triclinic InTl$_3$Se$_3$ (space group P$\bar{1}$, triclinic) / r²SCAN+rVV10 / density 7.64 g/cm³ / energy above competing phases 18 meV/atom / cohesive energy 3.09 eV/atom
tetragonal ZnMgTe$_2$ (space group I$\bar{4}$2d, tetragonal) / r²SCAN / density 4.60 g/cm³ / energy above competing phases 14 meV/atom / cohesive energy 2.73 eV/atom
orthorhombic TaMgBaN$_3$ (space group Cmcm, orthorhombic) / r²SCAN / density 7.26 g/cm³ / energy above competing phases 3 meV/atom / cohesive energy 5.65 eV/atom
cubic PdO$_2$ (space group Fd$\bar{3}$m, cubic) / r²SCAN / density 5.87 g/cm³ / energy above competing phases 28 meV/atom / cohesive energy 3.68 eV/atom [measured: PdO2 (rutile, P42/mnm): density 7.44 g/cm³ (powder, pycnometric)]
trigonal GeTe$_2$ (space group P$\bar{3}$m1, trigonal) / rev-vdW-DF2 / density 6.53 g/cm³ / energy above competing phases 82 meV/atom / states at Fermi level 0.59 per eV per atom
4H-SnSe2 (space group P63mc) / r²SCAN+rVV10 / density 5.82 g/cm³ / energy above competing phases -67 meV/atom / cohesive energy 3.40 eV/atom [measured: SnSe2 (P-3m1): cohesive energy 3.03 eV per atom (heats of formation); SnSe2 (trigonal, P-3m1): density 6.01 g/cm³]
VMnFe5Co (space group C2/m) / r²SCAN / density 7.75 g/cm³ / energy above competing phases 56 meV/atom / cohesive energy 4.58 eV/atom / states at Fermi level 0.45 per eV per atom
tetragonal Ti$_4$N$_3$ (space group I4/mmm, tetragonal) / r²SCAN / density 5.15 g/cm³ / energy above competing phases 43 meV/atom / cohesive energy 6.45 eV/atom / states at Fermi level 0.52 per eV per atom
orthorhombic Mg$_3$N$_2$ (space group Pbcn, orthorhombic) / r²SCAN / density 2.88 g/cm³ / energy above competing phases 82 meV/atom / cohesive energy 3.78 eV/atom [measured: Mg3N2 (Ia-3): cohesive energy 439.58 kcal/mol, or 3.8124 eV per atom (0 K); Mg3N2 (Mn2O3 type, Ia-3): density 2.712 g/cm³]
tetragonal Al$_3$Mn$_4$Si$_5$ (space group P4mm, tetragonal) / r²SCAN / density 5.16 g/cm³ / energy above competing phases 59 meV/atom / cohesive energy 4.16 eV/atom
orthorhombic Ga$_3$InS$_4$ (space group Pnma, orthorhombic) / r²SCAN+rVV10 / density 4.17 g/cm³ / energy above competing phases 21 meV/atom / cohesive energy 3.74 eV/atom
ZnGaPS (space group R3m) / r²SCAN / density 4.11 g/cm³ / energy above competing phases 25 meV/atom / cohesive energy 3.38 eV/atom
rhombohedral ZnLuPO (space group R$\bar{3}$m, rhombohedral) / r²SCAN+rVV10 / density 7.66 g/cm³ / energy above competing phases -15 meV/atom / cohesive energy 5.22 eV/atom
monoclinic Zn$_2$MgSb$_3$ (space group P2$_1$/c, monoclinic) / r²SCAN / density 5.38 g/cm³ / energy above competing phases 45 meV/atom / cohesive energy 2.20 eV/atom
monoclinic HgSe$_2$ (space group C2/c, monoclinic) / r²SCAN+rVV10 / density 7.22 g/cm³ / cohesive energy 2.10 eV/atom / states at Fermi level 0.031 per eV per atom
cubic Na$_3$CN$_5$ (space group Pm$\bar{3}$m, cubic) / SCAN / density 2.08 g/cm³
CsCl-type BeCu / r²SCAN+rVV10 / density 6.35 g/cm³ / energy above competing phases -1 meV/atom / cohesive energy 4.12 eV/atom / states at Fermi level 0.23 per eV per atom
monoclinic MoZnO$_4$ (space group C2/m, monoclinic) / r²SCAN / density 4.66 g/cm³ / energy above competing phases 14 meV/atom / cohesive energy 5.05 eV/atom [measured: MoZnO4 (P-1): density 4.34 g/cm³]
4H-GaAs (space group P6$_3$mc, hexagonal) / r²SCAN+rVV10 / density 5.34 g/cm³ / energy above competing phases 6 meV/atom / cohesive energy 3.48 eV/atom [measured: GaAs (ZnS type, F-43m): cohesive energy 146 kcal/mol, or 3.17 eV per atom (atomization enthalpy at 298 K, thermochemical cycle); GaAs (zincblende, F-43m): density 5.3 g/cm³ (300 K)]
monoclinic RuSrO$_3$ (space group C2/c, monoclinic) / r²SCAN / density 6.28 g/cm³ / energy above competing phases 11 meV/atom / cohesive energy 5.36 eV/atom / states at Fermi level 0.25 per eV per atom [measured: RuSrO3 (orthorhombic, Pnma): density 6.484 g/cm³]
Ca2CrRe2O12 (space group Pbcn) / r²SCAN / density 3.34 g/cm³ / energy above competing phases 35 meV/atom / cohesive energy 5.60 eV/atom
trigonal Mg$_4$YKSe$_4$S$_2$ (space group P$\bar{3}$m1, trigonal) / r²SCAN / density 3.22 g/cm³ / energy above competing phases 35 meV/atom / cohesive energy 4.02 eV/atom
SrC6H (space group P-6m2) / r²SCAN / density 3.13 g/cm³ / energy above competing phases -5 meV/atom / cohesive energy 6.39 eV/atom / states at Fermi level 0.21 per eV per atom
Cs2Cl (space group I4/mmm) / vdW-DF3-opt2 / density 3.18 g/cm³ / energy above competing phases 88 meV/atom / states at Fermi level 0.45 per eV per atom
cubic In$_3$Ac (space group Pm$\bar{3}$m, cubic) / GGA-PBEsol / density 8.38 g/cm³ / energy above competing phases 54 meV/atom / states at Fermi level 0.57 per eV per atom
cubic Ga$_4$Si$_3$P$_4$N$_{12}$ (space group P$\bar{4}$3n, cubic) / r²SCAN / density 3.92 g/cm³ / energy above competing phases -38 meV/atom / cohesive energy 5.05 eV/atom
triclinic SbBO$_6$Te (space group P$\bar{1}$, triclinic) / r²SCAN+rVV10 / density 5.11 g/cm³ / energy above competing phases 47 meV/atom / cohesive energy 4.84 eV/atom
cubic VNb (space group Fd$\bar{3}$m, cubic) / r²SCAN+D4 / density 7.47 g/cm³ / states at Fermi level 0.976 per eV per atom
Ag2BeGeTe4 (space group I-42m) / r²SCAN / density 5.81 g/cm³ / cohesive energy 2.95 eV/atom / states at Fermi level 0.114 per eV per atom
orthorhombic VBe$_2$N$_3$ (space group Cmc2$_1$, orthorhombic) / r²SCAN / density 3.54 g/cm³ / energy above competing phases 41 meV/atom / cohesive energy 5.51 eV/atom
marcasite-type OsP$_2$ / r²SCAN / density 9.44 g/cm³ / energy above competing phases -129 meV/atom / cohesive energy 5.57 eV/atom [measured: density 9.541 g/cm³ (x-ray)]
triclinic Ti$_8$Mg$_2$N$_{11}$ (space group P$\bar{1}$, triclinic) / r²SCAN / density 4.72 g/cm³ / energy above competing phases 19 meV/atom / cohesive energy 6.17 eV/atom / states at Fermi level 0.25 per eV per atom